DFT results

formula  space group  system  theory  remark  result
hydroxylated (0001) surface of α-Al2O3 with a bridging OH density of 15.3 nm⁻²  -  etch step *Al + *OH + HF(g) → *Al-F + H2O(g) (HF turning OH into H2O), in-plane supercell area: 1.37 nm2  r2SCAN+rVV10  not checked against measurements  E_ads before reaction (negative = bound) -0.95 eV; reaction energy from the separated reactants to the separated products -0.68 eV; best-site net reaction energy including product desorption, relative to the separated reactants -0.74 eV; E(adsorbed products) − E(separated reactants) -1.25 eV; energy of the desorbed gaseous product relative to its adsorbed state 0.58 eV
chain-C6 adsorbed on Si-terminated MnP-type RhSi(011) (axes b < a < c)  -  chain-C6: a chain of bare carbon atoms  rev-vdW-DF2  -  net adsorbate charge (Bader partitioning of the electron density) -2.50 e; adsorption-induced work function shift Δφ for a surface area of 1.58 nm² per adsorbate 0.24 eV; highest harmonic wavenumber of the adsorbate 2037 cm^-1
the (213) twin boundary in C11b MoSi2  -  -  LAK + Landauer transport  the same calculation in r2SCAN missed its lab check on pure metals' clean boundaries; sensitive to the cell, as the crystal has few channels  resistance-area product 22.3 fΩ m²; average probability of electron reflection 72.1 %; G/A (Landauer) 0.03233 ×10¹⁵ S/m²
3C-SiC  F-43m  N on C's site next to a vacancy of Si, 3C polytype, charge 0, spin 3/2, about C3v symmetry, nucleus: Si with 4 C at 1.88 to 1.89 Å, 4.61 Å from the atom with the most spin, mean of 6 alike  HSE06  a state with opposed spins is lower; not HSE06's ground state; the isotropic part lacks core polarization  ²⁹Si Fermi contact term -2.09 MHz; anisotropic part b of the silicon-29 hyperfine interaction (where A∥ = a + 2b) -0.42 MHz
additional F atom in a-Mo2C  -  in one cell, at the highest saddle of the easiest endless path, with nearby atoms Mo 2.09, Mo 2.16, Mo 2.20, Mo 2.44, Mo 2.55 Å away, without zero-point energy  PBEsol on rescaled r2SCAN geometries  not checked against measurements; for H in metallic glasses such barriers are mostly above the measured ones; a learned potential made the glass  activation energy Qp for permeation from gaseous F2 on a per-atom basis 0.53 eV; diffusion activation energy 2.31 eV
gaseous GaBr3(CO)  -  name: tribromo(carbonyl)gallium  ωB97M-V//ωB97X-D3(BJ)  -  energy of the optimised cation relative to the vertically ionised molecule -0.72 eV; anion energy change on optimisation from the neutral molecule's geometry -1.68 eV
non-crystalline Si3N4 with 4.3 surface NH2 and 4.3 surface NH per square nanometer  -  tetrakis(dimethylamido)hafnium adsorbed, 1.16 nm² periodic slab model  r2SCAN+rVV10  not checked against measurements; one patch of a glass that a learned potential made; the adsorbed molecule has a nearly broken bond; the slab has a lower form  non-dissociative adsorption energy (negative if bound) -1.25 eV
Y-doped polar orthorhombic (Pca2_1) Hf0.5Zr0.5O2 with Y on 6.25% of cation sites, compensating vacancies on 1.56% and uncompensated vacancies on 1.56% of the O sites  -  stress-free, Hf15Zr15Y2O62 SQS supercell, one configuration  PBEsol  not checked against measurements  cell parameter a 5.255 angstrom; lattice parameter b 5.050 angstrom; c-axis lattice constant 5.075 angstrom
the gas-phase reaction GaCl2(OiPr) → GaCl(OiPr) + Cl  -  -  a collision-limit estimate on CCSD(T)//PBE0-D3(BJ)  not checked against measurements  log10 of the upper-bound first-order rate constant (s⁻¹) in the high-pressure limit at 200 °C -28.8; log10 of the upper-bound first-order rate constant (s⁻¹) in the high-pressure limit at 300 °C -20.9; log10 of the upper-bound first-order rate constant (s⁻¹) in the high-pressure limit at 400 °C -15.3
bare (110) face of molybdenum  -  H2 adsorbed on a full inhibitor layer of pyrrole (bound by pyrrole → C4H4N* + ½ H2; 4.6 per nm²), 1.54 nm² periodic slab model  r2SCAN+rVV10  this method missed its lab check on layers' densities and losses  non-dissociative adsorption energy (negative if bound) -0.08 eV
hydroxylated monoclinic HfO2(-111), with 2.3 terminal OH and 2.3 bridging OH per nm²  -  surface Hf atom (bonded to 6 O, and to S of the adsorbate; 1.8 Å below the adsorbate-free surface's top heavy atom) beside intact adsorbed PhSH, coverage 0.76 per nm²  r2SCAN ΔSCF on r2SCAN+rVV10 geometries  its lab check passed, but had no case like this; less sure for a transition metal in a compound  Hf 4f7/2 core-level shift with respect to the substrate line 0.04 eV; Hf 4f7/2 BE shift from the substrate line (initial-state part only) 0.07 eV; core-hole screening contribution to the Hf 4f7/2 BE shift relative to the substrate signal -0.03 eV
two-atom system of uncharged Sc and Nb in free space  -  lowest state found, referenced to the free atoms  scalar-relativistic Hartree-Fock  not checked against measurements  V(r = 0.6 Å) 869.2 eV; V(r = 0.7 Å) 524.9 eV; V(r = 0.8 Å) 317.1 eV; V(r = 0.9 Å) 194.4 eV; V(r = 1 Å) 124.6 eV; V(r = 1.1 Å) 80.93 eV
Si(111) with a full top-site H termination (one H per top Si atom) after adsorbing 5.2 H per nm²  -  reaction 1/2 H2(g) → H(surface), in-plane supercell area: 1.15 nm2  RPBE//r2SCAN+rVV10  r2SCAN+rVV10 missed its lab check on metals; a rebuilt layer, which a real surface needn't reach  mean energy of reaction for building up this coverage from zero 0.17 eV; ΔEr averaged over the coverage interval starting at 3.5 nm⁻² and ending at this coverage -0.18 eV
gas-phase ion-pair formation e⁻ + SnMe3Ph → SnMe3⁺ + Ph⁻ + e⁻  -  -  PBE0-D3(BJ)//ωB97X-D3(BJ)  not checked against measurements  thermochemical threshold Eth(0 K) 8.68 eV
ZrNiAl  P-62m, No. 189  r²SCAN geometry  PBEsol + Boltzmann transport with a constant mean free path  the same calculation in r2SCAN missed its lab check; so anisotropic that a polycrystal's value can lie far from the mean  normal Hall coefficient at 295 K (low field along a, negative for n-type conduction) -1.02 ×10⁻¹⁰ m³/C; weak-field ordinary Hall constant at 295 K for a c-axis field (positive if hole-like) 53.0 ×10⁻¹⁰ m³/C; directionally averaged low-field Hall coefficient R0 at T = 295 K 17.0 ×10⁻¹⁰ m³/C
the reaction CHCHCC* → CCHCC* + H* on Al/Co-terminated CoAl(110)  -  -  harmonic transition-state theory on r2SCAN+rVV10//rev-vdW-DF2  the same calculation in rev-vdW-DF2 missed its lab check on barriers; the slab's lower magnetic state isn't used  log10 of the rate constant of the forward reaction in s⁻¹ at 200 °C 9.0; log10 of the rate constant of the forward reaction in s⁻¹ at 300 °C 9.8; log10 of the rate constant of the forward reaction in s⁻¹ at 400 °C 10.4; log10 kb (s⁻¹ per site, unit coverages) at 300 °C 6.3